{"compound": "Zn6ScY", "space_group": "P4/mmm", "method": "DFT (LDA)", "density of states within about 0.2 eV of the Fermi level [states/eV per atom]": 0.777}
{"compound": "Ag2Te2Se", "space_group": "C2/m", "system": "(001)-plane biaxial strain: -4.5%", "method": "HSE03", "density of states within about 0.2 eV of the Fermi level [states/eV per atom]": 0.376}
{"compound": "Sn4CuLiNbHf", "space_group": "Pmm2", "method": "rSCAN", "density of states within about 0.2 eV of the Fermi level [states/eV per atom]": 0.229}
{"compound": "SrNa4CO", "space_group": "P-6m2", "method": "DFT-PBEsol", "density of states within about 0.2 eV of the Fermi level [states/eV per atom]": 0.304}
{"compound": "MoP", "space_group": "P-6m2", "method": "DFT-HSE06", "density of states within about 0.2 eV of the Fermi level [states/eV per atom]": 0.289, "mean Fermi velocity [10⁵ m/s]": 7.853}
{"compound": "Pt3Fe2Mo", "space_group": "P4/mmm", "method": "DFT-r2SCAN", "density of states within about 0.2 eV of the Fermi level [states/eV per atom]": 0.544, "spin polarisation near the Fermi level [%]": -30.63, "largest spin moment on one atom [μB]": 3.361}
{"compound": "Cu2W3Ta", "space_group": "Cmmm", "system": "[010] axis strained uniaxially by +3%", "method": "r2SCAN+SOC", "density of states within about 0.2 eV of the Fermi level [states/eV per atom]": 0.687}
{"compound": "Mn4CoAl5", "space_group": "P4/mmm", "method": "SCAN", "density of states within about 0.2 eV of the Fermi level [states/eV per atom]": 0.443, "spin polarisation near the Fermi level [%]": -36.71, "largest spin moment on one atom [μB]": 2.798}
{"compound": "SiSTe", "space_group": "P2/m", "method": "rVV10", "density of states within about 0.2 eV of the Fermi level [states/eV per atom]": 0.217}
{"compound": "LiAu6Mn", "space_group": "C2/m", "method": "LDA+SOC", "density of states within about 0.2 eV of the Fermi level [states/eV per atom]": 0.361, "largest spin moment on one atom [μB]": 3.792, "largest orbital moment on one atom, in size [μB]": 0.017}
{"compound": "LaAgGe2Al", "space_group": "I-4m2", "method": "BEEF-vdW", "density of states within about 0.2 eV of the Fermi level [states/eV per atom]": 0.386}
{"compound": "Cu5NiPt4", "space_group": "P4/mmm", "system": "lattice fixed to that of Pt4AuCu5", "method": "OFR2", "density of states within about 0.2 eV of the Fermi level [states/eV per atom]": 1.016, "spin polarisation near the Fermi level [%]": -24.08, "largest spin moment on one atom [μB]": 0.400}